formula	system	theory	remark	E_sol, Sc from bixbyite Sc2O3, monoclinic ZrO2 given off [eV per Sc]	Δ(E_vac,near − E_vac,far) on doping (faces near to and far from the dopants) [eV]
a free-standing (-111) film of 6 cation layers cut from monoclinic (P21/c) ZrO2	bare, doped with 2 Sc for Zr and 1 O vacancy per 44 Å² cell, dopants in the second cation layer	r2SCAN+rVV10	not checked against measurements; includes a move of the O vacancy to the surface	0.435	-0.63